First-principles data

formula	symmetry	system	expt.	method	remark	result
TbNi2As2	P4/nmm	-	-	DFT-r2SCAN	-	volume 15.9 Å³/atom
ilmenite NaBiO3(0001) slab	-	against: water	-	HSE06, with the vacuum from r²SCAN	-	ionisation energy by HSE06 6.90 eV; electron affinity by HSE06 4.25 eV
potassium-doped SnSe with a dopant concentration of 10^17 cm⁻³, grown at 300 °C and anion share 1	-	-	-	VASP (PBEsol with hybrid band edges)	-	log10 of the holes per cm³ 18.01
80 nm grain size Cu–0.3% In with Σ5(310) CSL boundaries	-	-	-	our DFT code (PBE) with saddles	-	activation energy of the metal in the covered boundary 1.07 eV; solute left in the grains 0.157 at%; segregation energy -0.846 eV; log10 of the lifetime in hours 4.13
Si: silicon with 1 N and 2 O added, and 2 Si removed, in charge state −1, structure ab844a	-	-	-	our DFT code (PBEsol)	-	energy from the start -0.23 eV
Tl5P3O10	C2	-	-	r²SCAN+rVV10	-	density 6.56 g/cm³; energy above competing phases 26 meV/atom; cohesive energy 4.67 eV/atom
Ti2Hg4N(0001) slab	P-3m1	-	-	DFT-r2SCAN	-	surface energy 0.32 J/m2
AgAlS2(10-10) slab	P3m1	-	-	r²SCAN+rVV10	may be polar	surface energy 0.66 J/m2
iodargyrite (AgI)	-	-	formation enthalpy -14.91 kcal/mol (iodargyrite, 298 K)	r²SCAN+rVV10	-	formation energy -0.25 eV/atom
LiBa2ScSi2	P-4m2	-	-	r²SCAN+rVV10	-	formation energy -0.55 eV/atom
BeWO4	F-43m	-	-	DFT-r2SCAN	-	electron self-trapping energy 0.92 eV; depth of the self-trapped electron's level 2.36 eV; depth of the level of an electron self-trapped on W 2.36 eV
Zn4P6N12S	I-43m	-	-	DFT-r2SCAN	-	bulk modulus 165 GPa
CsPaO3	P63/mmc	-	-	r²SCAN+rVV10	-	density 6.88 g/cm³; cohesive energy 6.51 eV/atom
La2InGe2	P4/mbm	-	-	DFT-PBE	-	volume 26.7 Å³/atom
Ba2Pt	R-3m	-	-	r²SCAN+rVV10	-	density 5.86 g/cm³; cohesive energy 4.19 eV/atom; states at Fermi level 0.44 per eV per atom
Ga24In12N36:Ba (6 nm thick)	-	-	-	HSE06 multiphonon and radiative capture coefficients in Shockley-Read-Hall statistics	-	log10 of the SRH lifetime -8.38 s